At the r²SCAN level, MoMg2O4 (Fd-3m) shows a ρ_calc of 4.48 g/cm^3, a ΔE vs. competing phases of 199 meV per atom and a cohesive energy of 5.36 eV atom⁻¹. According to r²SCAN with the gap of HSE06, with independent particles, ZnCd2I6 (Cm) has a thin-film extinction coefficient (k) at λ = 193 nm of 1.17 and a film refractive index at 193 nm of 2.56. According to r²SCAN+rVV10, clausthalite (PbSe) has a ΔE_f of -0.7 eV atom⁻¹. As measured, it has a formation enthalpy of -23.8 kcal/mol (NaCl type, 298 K). According to r²SCAN, for the best-conducting or the mean polarisation, ScCu3Ga2 (P63/mmc) (remark: above a zero of ε1 at 2.85 eV that is too damped to count) has an energy of the lowest-lying plasmon mode for the most conducting or the mean polarization of 14.22 eV. At the r²SCAN level, Nb2VSi6 (C222) shows a ρ_calc of 5.37 g/cm^3, a ΔE vs. competing phases of 25 meV per atom, a cohesive energy of 5.55 eV atom⁻¹ and an electronic DOS g(E_F) of 0.41 per eV per atom. According to a learned potential, Reuss's bound at 300 K, on a structure that the potential relaxed and DFT didn't, AlYTeO6 (P312) has a K_R (300 K, MLIP) of 162.7 GPa. According to r²SCAN with independent particles and HSE06's gap, Zr2BiBa4SbO12 (R3) has an Abbe number (ν_d) of 26.1, a polarization anisotropy of the absorption onset of 0.00 eV, an ion-clamped dielectric constant within the independent-particle approximation (IPA) of 4.38, a theoretical maximum solar cell efficiency for a film 500 nm thick of 0.0 % and a linear absorption coefficient at a wavelength of 589 nm of 0.00 per μm. At the HSE06 level, stibiotantalite (TaSbO4) shows a ΔE_f of -2.3 eV atom⁻¹. According to r²SCAN+rVV10, MgLuLi4P3 (R3m) has a bulk modulus K of 64 GPa. At the r²SCAN+rVV10 level, ZnMgTe2 (P-4m2) shows a ΔE_f of -0.8 eV atom⁻¹. At the QSGW with the vertex level, wurtzite AlP shows a fundamental gap from vertex-corrected quasiparticle self-consistent GW of 3.04 eV and a lowest direct QP bandgap (QSGW incl. vertex correction) of 3.56 eV. In the lab, AlP (F-43m) shows a band gap of 2.45 eV (300 K, indirect). In the lab, AlP (phase not stated) shows a smallest direct gap of 3.62 eV (77 K). According to r²SCAN, ZnCaBaTe3 (Pnma) has a calculated E_g (direct) of 1.80 eV.